Relaxed structures from a DFT study of TaF adsorbed on Si-terminated TaSi2(10-12) precovered with 3.9 Cl per nm²

They can include metastable forms and reference structures, such as a clean host or a free molecule. Learned potentials proposed many of the starting structures, and made any amorphous part.

A slab (Cl6FSi60Ta28), relaxed in rev-vdW-DF2 with the first 45 atoms held:
95
Lattice="14.3049 0 0 -4.6427 10.6756 0 0 0 22.5" pbc="T T F"
Si 10.787 1.638 6
Si 6.519 2.264 6.038
Si -0.298 5.197 6
Si 9.74 5.822 6.038
Si 2.923 8.755 6
Si -1.344 9.381 6.038
Si 13.721 0.529 6.488
Si 2.636 4.087 6.488
Si 5.857 7.646 6.488
Ta 8.317 0.564 6.88
Si 4.068 1.101 6.86
Ta 11.538 4.123 6.88
Si 7.289 4.66 6.86
Ta 0.454 7.681 6.88
Si 10.509 8.218 6.86
Ta 0.257 3.004 7.31
Ta 3.478 6.563 7.31
Ta 6.698 10.121 7.31
Ta 1.67 0.107 7.74
Ta 4.891 3.665 7.74
Ta 8.112 7.224 7.74
Si 9.069 3.049 7.759
Si -2.015 6.607 7.759
Si 1.205 10.166 7.759
Si 12.182 1.921 8.132
Si 1.098 5.48 8.132
Si 4.319 9.038 8.132
Si 6.761 2.045 8.581
Si 2.493 2.671 8.62
Si 9.981 5.604 8.581
Si 5.714 6.229 8.62
Si -1.103 9.162 8.581
Si 8.935 9.788 8.62
Si 9.695 0.936 9.069
Si -1.389 4.494 9.069
Si 1.831 8.053 9.069
Si 0.042 1.508 9.442
Si 3.263 5.067 9.442
Si 6.483 8.625 9.442
Ta 4.291 0.971 9.461
Ta 7.512 4.53 9.461
Ta 10.733 8.088 9.461
Ta 10.536 3.411 9.891
Ta -0.548 6.97 9.891
Ta 2.672 10.528 9.891
Ta 11.951 0.532 10.293
Si 5.066 3.439 10.324
Ta 0.87 4.089 10.296
Si 8.268 6.995 10.326
Ta 4.088 7.607 10.278
Si -2.805 10.567 10.325
Si 8.189 2.312 10.709
Si 11.401 5.884 10.701
Si 0.302 9.432 10.691
Si 12.785 3.095 11.134
Si 5.914 5.991 11.226
Si 1.675 6.63 11.156
Si 4.915 10.207 11.172
Si 2.666 2.444 11.26
Si 9.112 9.569 11.251
Si 5.668 1.349 11.73
Si -2.193 8.471 11.739
Si 8.888 4.908 11.759
Si 2.464 8.963 11.938
Ta 0.255 1.426 11.988
Ta 3.485 4.983 11.983
Ta 6.692 8.542 11.992
Si 10.412 1.868 12.179
Si -0.673 5.444 12.177
Ta 3.337 0.24 12.428
Ta 6.536 3.791 12.445
Ta 9.758 7.363 12.416
Ta 7.892 0.793 12.831
Ta 11.165 4.387 12.811
Si 12.206 0.355 12.914
Si 1.081 3.88 12.931
Si 4.298 7.431 12.935
Ta 0.084 8.019 12.871
Si 4.207 2.81 13.147
Si 7.395 6.385 13.14
Si -3.662 9.94 13.152
Si 8.841 3.099 13.499
Si -2.242 6.683 13.492
Si 1.954 6.36 13.586
Si 5.026 9.715 13.635
Si 0.977 10.363 13.63
Si 13.008 2.746 13.736
Ta 2.738 8.794 14.551
Cl 9.762 8.692 14.749
Cl 3.338 1.63 14.785
Cl 6.559 5.14 14.765
Cl 9.958 3.999 15.144
Cl -1.189 7.625 15.164
Cl -0.932 2.355 15.787
F 2.872 8.495 16.413

A slab (Cl6FSi60Ta28), relaxed in rev-vdW-DF2 with the first 45 atoms held:
95
Lattice="14.3049 0 0 -4.6427 10.6756 0 0 0 22.5" pbc="T T F"
Si 10.787 1.638 6
Si 6.519 2.264 6.038
Si -0.298 5.197 6
Si 9.74 5.822 6.038
Si 2.923 8.755 6
Si -1.344 9.381 6.038
Si 13.721 0.529 6.488
Si 2.636 4.087 6.488
Si 5.857 7.646 6.488
Ta 8.317 0.564 6.88
Si 4.068 1.101 6.86
Ta 11.538 4.123 6.88
Si 7.289 4.66 6.86
Ta 0.454 7.681 6.88
Si 10.509 8.218 6.86
Ta 0.257 3.004 7.31
Ta 3.478 6.563 7.31
Ta 6.698 10.121 7.31
Ta 1.67 0.107 7.74
Ta 4.891 3.665 7.74
Ta 8.112 7.224 7.74
Si 9.069 3.049 7.759
Si -2.015 6.607 7.759
Si 1.205 10.166 7.759
Si 12.182 1.921 8.132
Si 1.098 5.48 8.132
Si 4.319 9.038 8.132
Si 6.761 2.045 8.581
Si 2.493 2.671 8.62
Si 9.981 5.604 8.581
Si 5.714 6.229 8.62
Si -1.103 9.162 8.581
Si 8.935 9.788 8.62
Si 9.695 0.936 9.069
Si -1.389 4.494 9.069
Si 1.831 8.053 9.069
Si 0.042 1.508 9.442
Si 3.263 5.067 9.442
Si 6.483 8.625 9.442
Ta 4.291 0.971 9.461
Ta 7.512 4.53 9.461
Ta 10.733 8.088 9.461
Ta 10.536 3.411 9.891
Ta -0.548 6.97 9.891
Ta 2.672 10.528 9.891
Ta 11.946 0.524 10.301
Si 5.056 3.45 10.311
Ta 0.866 4.072 10.309
Si 8.268 7.009 10.301
Ta 4.082 7.633 10.293
Si -2.814 10.553 10.311
Si 8.192 2.318 10.704
Si 11.397 5.873 10.702
Si 0.311 9.422 10.726
Si 2.683 2.445 11.225
Si 12.782 3.088 11.161
Si 5.902 6.021 11.249
Si 1.683 6.662 11.176
Si 9.15 9.593 11.221
Si 4.911 10.2 11.152
Si 5.659 1.372 11.738
Si 8.901 4.916 11.736
Si -2.158 8.485 11.727
Ta 0.291 1.418 12.009
Ta 3.477 4.992 11.966
Si -0.764 5.441 12.007
Ta 6.722 8.549 11.998
Si 10.432 1.896 12.169
Si 2.568 9.007 12.201
Ta 3.288 0.252 12.409
Ta 6.541 3.812 12.408
Ta 9.777 7.381 12.363
Ta 7.922 0.866 12.849
Si 12.232 0.263 12.945
Ta 11.175 4.432 12.863
Si 4.314 7.399 12.931
Ta 0.088 7.924 12.94
Si 1.014 3.964 12.985
Si 4.163 2.838 13.134
Si 7.455 6.376 13.147
Si -3.744 9.81 13.225
Si 8.847 3.156 13.497
Si 0.957 10.273 13.46
Si 12.877 2.636 13.56
Si 4.978 9.762 13.562
Si -2.437 6.838 13.66
Si 2.002 6.142 13.762
Ta -0.519 5.529 14.611
Cl 3.282 1.607 14.738
Cl 6.531 5.138 14.736
Cl 6.63 0.532 15.137
Cl 9.879 4.109 15.172
Cl -0.113 7.812 15.566
Cl 2.633 5.838 15.785
F -0.744 4.655 16.286

A slab (Cl6FSi60Ta28), relaxed in rev-vdW-DF2 with the first 45 atoms held:
95
Lattice="14.3049 0 0 -4.6427 10.6756 0 0 0 22.5" pbc="T T F"
Si 10.787 1.638 6
Si 6.519 2.264 6.038
Si -0.298 5.197 6
Si 9.74 5.822 6.038
Si 2.923 8.755 6
Si -1.344 9.381 6.038
Si 13.721 0.529 6.488
Si 2.636 4.087 6.488
Si 5.857 7.646 6.488
Ta 8.317 0.564 6.88
Si 4.068 1.101 6.86
Ta 11.538 4.123 6.88
Si 7.289 4.66 6.86
Ta 0.454 7.681 6.88
Si 10.509 8.218 6.86
Ta 0.257 3.004 7.31
Ta 3.478 6.563 7.31
Ta 6.698 10.121 7.31
Ta 1.67 0.107 7.74
Ta 4.891 3.665 7.74
Ta 8.112 7.224 7.74
Si 9.069 3.049 7.759
Si -2.015 6.607 7.759
Si 1.205 10.166 7.759
Si 12.182 1.921 8.132
Si 1.098 5.48 8.132
Si 4.319 9.038 8.132
Si 6.761 2.045 8.581
Si 2.493 2.671 8.62
Si 9.981 5.604 8.581
Si 5.714 6.229 8.62
Si -1.103 9.162 8.581
Si 8.935 9.788 8.62
Si 9.695 0.936 9.069
Si -1.389 4.494 9.069
Si 1.831 8.053 9.069
Si 0.042 1.508 9.442
Si 3.263 5.067 9.442
Si 6.483 8.625 9.442
Ta 4.291 0.971 9.461
Ta 7.512 4.53 9.461
Ta 10.733 8.088 9.461
Ta 10.536 3.411 9.891
Ta -0.548 6.97 9.891
Ta 2.672 10.528 9.891
Ta 11.947 0.523 10.293
Si 5.058 3.446 10.321
Ta 0.868 4.092 10.287
Si 8.275 6.998 10.32
Ta 4.09 7.608 10.281
Si -2.806 10.565 10.32
Si 8.187 2.311 10.71
Si 11.41 5.879 10.707
Si 0.29 9.439 10.694
Si 12.777 3.091 11.145
Si 5.905 5.993 11.226
Si 1.679 6.635 11.15
Si 9.113 9.566 11.245
Si 4.918 10.204 11.161
Si 2.664 2.45 11.251
Si 5.66 1.364 11.721
Si 8.88 4.909 11.747
Si -2.171 8.469 11.746
Si 2.462 8.971 11.93
Ta 0.253 1.421 11.986
Ta 3.473 4.989 11.974
Ta 6.699 8.538 11.986
Si 10.419 1.889 12.18
Si -0.643 5.444 12.195
Ta 3.325 0.247 12.422
Ta 6.526 3.795 12.441
Ta 9.763 7.364 12.413
Ta 7.886 0.789 12.836
Si 12.183 0.328 12.934
Si 1.133 3.896 12.909
Ta 11.139 4.414 12.85
Si 4.285 7.466 12.945
Ta 0.122 7.995 12.864
Si 7.392 6.385 13.138
Si -3.662 9.927 13.138
Si 4.184 2.828 13.151
Si 8.815 3.099 13.496
Si -2.228 6.704 13.491
Si 12.95 2.739 13.566
Si 5.075 9.741 13.607
Si 0.934 10.375 13.585
Si 2.084 6.405 13.767
Ta 2.783 8.991 14.56
Cl 3.334 1.636 14.792
Cl 6.533 5.15 14.758
Cl 9.77 8.689 14.757
Cl 9.88 4.081 15.143
Cl -1.128 7.606 15.157
Cl 2.279 5.772 15.803
F 2.965 9.074 16.437

A slab (Cl6FSi60Ta28), relaxed in rev-vdW-DF2 with the first 45 atoms held:
95
Lattice="14.3049 0 0 -4.6427 10.6756 0 0 0 22.5" pbc="T T F"
Si 10.787 1.638 6
Si 6.519 2.264 6.038
Si -0.298 5.197 6
Si 9.74 5.822 6.038
Si 2.923 8.755 6
Si -1.344 9.381 6.038
Si 13.721 0.529 6.488
Si 2.636 4.087 6.488
Si 5.857 7.646 6.488
Ta 8.317 0.564 6.88
Si 4.068 1.101 6.86
Ta 11.538 4.123 6.88
Si 7.289 4.66 6.86
Ta 0.454 7.681 6.88
Si 10.509 8.218 6.86
Ta 0.257 3.004 7.31
Ta 3.478 6.563 7.31
Ta 6.698 10.121 7.31
Ta 1.67 0.107 7.74
Ta 4.891 3.665 7.74
Ta 8.112 7.224 7.74
Si 9.069 3.049 7.759
Si -2.015 6.607 7.759
Si 1.205 10.166 7.759
Si 12.182 1.921 8.132
Si 1.098 5.48 8.132
Si 4.319 9.038 8.132
Si 6.761 2.045 8.581
Si 2.493 2.671 8.62
Si 9.981 5.604 8.581
Si 5.714 6.229 8.62
Si -1.103 9.162 8.581
Si 8.935 9.788 8.62
Si 9.695 0.936 9.069
Si -1.389 4.494 9.069
Si 1.831 8.053 9.069
Si 0.042 1.508 9.442
Si 3.263 5.067 9.442
Si 6.483 8.625 9.442
Ta 4.291 0.971 9.461
Ta 7.512 4.53 9.461
Ta 10.733 8.088 9.461
Ta 10.536 3.411 9.891
Ta -0.548 6.97 9.891
Ta 2.672 10.528 9.891
Ta 11.949 0.508 10.277
Si 5.037 3.453 10.309
Ta 0.862 4.071 10.285
Si 8.266 6.996 10.312
Ta 4.089 7.632 10.281
Si -2.803 10.572 10.319
Si 8.192 2.312 10.684
Si 11.402 5.875 10.701
Si 0.311 9.439 10.697
Si 12.77 3.066 11.142
Si 4.928 10.182 11.124
Si 5.938 6.029 11.239
Si 1.686 6.663 11.164
Si 9.098 9.558 11.238
Si 2.699 2.468 11.276
Si 8.916 4.904 11.685
Si -2.19 8.486 11.732
Si 5.657 1.36 11.756
Ta 0.255 1.42 11.996
Ta 3.479 4.994 11.986
Ta 6.701 8.489 12.029
Si -0.668 5.44 12.148
Si 10.404 1.88 12.166
Si 2.495 9.001 12.153
Ta 3.31 0.258 12.428
Ta 6.569 3.787 12.379
Ta 9.742 7.357 12.399
Ta 7.953 0.829 12.802
Ta 11.145 4.4 12.846
Ta 0.051 7.966 12.843
Si 12.161 0.281 12.908
Si 1.081 3.801 12.938
Si 4.32 7.622 12.919
Si -3.683 9.917 13.132
Si 4.266 2.889 13.216
Si 7.555 6.27 13.328
Si 8.805 3.144 13.513
Si -2.26 6.697 13.475
Si 0.972 10.263 13.506
Si 12.864 2.656 13.554
Si 1.679 6.087 13.584
Si 5.245 10.006 13.735
Ta 5.258 5.549 14.085
Cl 9.745 8.706 14.749
Cl 3.348 1.616 14.764
Cl 6.756 0.461 15.138
Cl -1.214 7.659 15.14
Cl 9.887 4.118 15.151
Cl 5.6 9.526 15.776
F 4.764 5.112 15.852

A slab (Cl6FSi60Ta28), relaxed in rev-vdW-DF2 with the first 45 atoms held:
95
Lattice="14.3049 0 0 -4.6427 10.6756 0 0 0 22.5" pbc="T T F"
Si 10.787 1.638 6
Si 6.519 2.264 6.038
Si -0.298 5.197 6
Si 9.74 5.822 6.038
Si 2.923 8.755 6
Si -1.344 9.381 6.038
Si 13.721 0.529 6.488
Si 2.636 4.087 6.488
Si 5.857 7.646 6.488
Ta 8.317 0.564 6.88
Si 4.068 1.101 6.86
Ta 11.538 4.123 6.88
Si 7.289 4.66 6.86
Ta 0.454 7.681 6.88
Si 10.509 8.218 6.86
Ta 0.257 3.004 7.31
Ta 3.478 6.563 7.31
Ta 6.698 10.121 7.31
Ta 1.67 0.107 7.74
Ta 4.891 3.665 7.74
Ta 8.112 7.224 7.74
Si 9.069 3.049 7.759
Si -2.015 6.607 7.759
Si 1.205 10.166 7.759
Si 12.182 1.921 8.132
Si 1.098 5.48 8.132
Si 4.319 9.038 8.132
Si 6.761 2.045 8.581
Si 2.493 2.671 8.62
Si 9.981 5.604 8.581
Si 5.714 6.229 8.62
Si -1.103 9.162 8.581
Si 8.935 9.788 8.62
Si 9.695 0.936 9.069
Si -1.389 4.494 9.069
Si 1.831 8.053 9.069
Si 0.042 1.508 9.442
Si 3.263 5.067 9.442
Si 6.483 8.625 9.442
Ta 4.291 0.971 9.461
Ta 7.512 4.53 9.461
Ta 10.733 8.088 9.461
Ta 10.536 3.411 9.891
Ta -0.548 6.97 9.891
Ta 2.672 10.528 9.891
Ta 11.951 0.535 10.3
Si 5.049 3.439 10.319
Ta 0.873 4.053 10.29
Si 8.279 7.012 10.318
Ta 4.084 7.636 10.285
Si -2.802 10.563 10.324
Si 8.184 2.318 10.707
Si 11.387 5.876 10.691
Si 0.32 9.426 10.721
Si 2.695 2.438 11.228
Si 12.761 3.077 11.154
Si 5.897 6.019 11.24
Si 1.695 6.649 11.172
Si 4.91 10.209 11.155
Si 9.112 9.573 11.254
Si 8.892 4.921 11.732
Si -2.172 8.467 11.723
Si 5.658 1.351 11.753
Si -0.755 5.404 11.936
Ta 0.274 1.439 11.984
Ta 3.481 4.998 11.978
Ta 6.706 8.547 11.986
Si 10.422 1.887 12.19
Si 2.556 8.992 12.173
Ta 3.316 0.234 12.442
Ta 6.534 3.814 12.408
Ta 9.774 7.367 12.415
Ta 7.917 0.848 12.849
Ta 0.049 7.867 12.848
Si 12.199 0.31 12.938
Ta 11.158 4.458 12.873
Si 4.309 7.386 12.928
Si 1.07 3.927 12.953
Si 4.17 2.841 13.143
Si 7.426 6.383 13.146
Si -3.656 9.927 13.137
Si 8.838 3.142 13.488
Si 0.957 10.193 13.501
Si 13.04 2.808 13.577
Si -2.278 6.814 13.595
Si 4.963 9.726 13.566
Si 1.877 6.122 13.815
Ta -0.551 5.271 14.546
Cl 6.552 5.137 14.747
Cl 3.318 1.594 14.755
Cl 9.796 8.751 14.792
Cl 6.661 0.513 15.142
Cl 9.894 4.085 15.162
Cl 2.631 5.994 15.811
F -0.642 4.924 16.402

A slab (Cl6Si60Ta27), relaxed in rev-vdW-DF2 with the first 45 atoms held:
93
Lattice="14.3049 0 0 -4.6427 10.6756 0 0 0 22.5" pbc="T T F"
Si 10.787 1.638 6
Si 6.519 2.264 6.038
Si -0.298 5.197 6
Si 9.74 5.822 6.038
Si 2.923 8.755 6
Si -1.344 9.381 6.038
Si 13.721 0.529 6.488
Si 2.636 4.087 6.488
Si 5.857 7.646 6.488
Ta 8.317 0.564 6.88
Si 4.068 1.101 6.86
Ta 11.538 4.123 6.88
Si 7.289 4.66 6.86
Ta 0.454 7.681 6.88
Si 10.509 8.218 6.86
Ta 0.257 3.004 7.31
Ta 3.478 6.563 7.31
Ta 6.698 10.121 7.31
Ta 1.67 0.107 7.74
Ta 4.891 3.665 7.74
Ta 8.112 7.224 7.74
Si 9.069 3.049 7.759
Si -2.015 6.607 7.759
Si 1.205 10.166 7.759
Si 12.182 1.921 8.132
Si 1.098 5.48 8.132
Si 4.319 9.038 8.132
Si 6.761 2.045 8.581
Si 2.493 2.671 8.62
Si 9.981 5.604 8.581
Si 5.714 6.229 8.62
Si -1.103 9.162 8.581
Si 8.935 9.788 8.62
Si 9.695 0.936 9.069
Si -1.389 4.494 9.069
Si 1.831 8.053 9.069
Si 0.042 1.508 9.442
Si 3.263 5.067 9.442
Si 6.483 8.625 9.442
Ta 4.291 0.971 9.461
Ta 7.512 4.53 9.461
Ta 10.733 8.088 9.461
Ta 10.536 3.411 9.891
Ta -0.548 6.97 9.891
Ta 2.672 10.528 9.891
Ta 11.946 0.513 10.289
Si 5.055 3.451 10.317
Ta 0.868 4.088 10.288
Si 8.275 7.012 10.304
Ta 4.088 7.632 10.283
Si -2.819 10.554 10.3
Si 8.184 2.317 10.701
Si 11.41 5.877 10.702
Si 0.31 9.445 10.694
Si 12.784 3.071 11.144
Si 1.689 6.644 11.134
Si 4.911 10.192 11.149
Si 2.663 2.452 11.237
Si 9.153 9.594 11.229
Si 5.889 6.018 11.258
Si 5.657 1.359 11.745
Si 8.895 4.92 11.732
Si -2.198 8.508 11.728
Ta 0.283 1.396 12.007
Ta 3.467 4.99 11.984
Ta 6.721 8.545 11.998
Si 10.441 1.876 12.17
Si -0.694 5.441 12.197
Si 2.54 8.995 12.165
Ta 3.289 0.252 12.39
Ta 6.539 3.809 12.408
Ta 9.765 7.382 12.369
Ta 7.917 0.848 12.844
Ta 11.148 4.416 12.844
Ta 0.069 7.945 12.806
Si 12.231 0.261 12.939
Si 1.106 3.877 12.908
Si 4.284 7.382 12.931
Si 4.168 2.819 13.132
Si 7.436 6.374 13.139
Si -3.776 9.797 13.255
Si 12.887 2.662 13.546
Si 8.839 3.135 13.473
Si -2.297 6.764 13.52
Si 0.943 10.24 13.479
Si 4.968 9.735 13.552
Si 1.852 6.24 13.721
Cl 3.289 1.587 14.736
Cl 6.532 5.133 14.741
Cl 6.644 0.539 15.132
Cl 9.885 4.099 15.14
Cl -1.116 7.615 15.151
Cl 2.213 5.867 15.778
